Crystal & Space group & Case & Method & Remark & Substitution energy [eV] \\
\hline
α-MgAgSb & - & Te dopant on a Sb site (Te$_{Sb}$), 1 in 8 & DFT-LDA & doubtful: it includes the strain energy of another functional's geometry & 0.04 \\
4H-NbSe$_2$ & No. 187 & Ag dopant on a Nb site (Ag$_{Nb}$) (site 3 of 3), 1 in 12 & rVV10 & - & 3.44 \\
Ti5Si3 & P63/mcm & Cu substituting for Ti (15-fold site), 1 in 20 & hybrid DFT (HSE06) & doubtful: it includes the strain energy of another functional's geometry & 2.09 \\
gamma-CuTi-type TiAg & - & Na dopant on a Ti site (Na$_{Ti}$), 1 in 16 & PET-MAD-S 1.6 (machine-learned potential) & - & 2.28 \\
Ta2GaC MAX phase & P63/mmc & Li substituting for Ga, 1 in 8 & DFT (PBEsol) & - & 1.31 \\
In$_6$Al$_2$P$_5$As$_3$ & No. 1 & N dopant on a P site (N$_{P}$) (site 3 of 5), 1 in 10 & BEEF-vdW & doubtful: it includes the strain energy of another functional's geometry & 1.31 \\
cobalt nickel boride CoNiB & No. 43 & Ga dopant on a Co site (Ga$_{Co}$), 1 in 8 & PET-OMat-S (machine-learned potential) & - & 0.72 \\
Hf$_3$Ti$_2$Se$_8$Te$_2$ & - & Cl dopant on a Se site (Cl$_{Se}$) (site 1 of 8) in a sheet, 1 in 16 & optPBE-vdW & doubtful: it includes the strain energy of another functional's geometry & -0.89 \\
indium telluride In$_3$Te$_4$ & No. 215 & Bi dopant on an In site (Bi$_{In}$), 1 in 12 & DFT (r2SCAN) & - & 0.86 \\
scandium aluminum nitride ScAlN$_2$ & No. 6 & Si dopant on a N site (Si$_{N}$) (site 3 of 6), 1 in 12 & optB86b-vdW & doubtful: it includes the strain energy of another functional's geometry & 7.90 \\
silver indium selenide AgInSe$_2$ & No. 166 & Sc dopant on an In site (Sc$_{In}$), 1 in 7 & PET-OMat-S (machine-learned potential) & - & -2.61 \\
scandium gallium aluminum nitride ScGa$_3$Al$_3$N$_7$ & No. 8 & S dopant on a N site (S$_{N}$) (site 3 of 7), 1 in 21 & hybrid DFT (HSE06) & - & 2.31 \\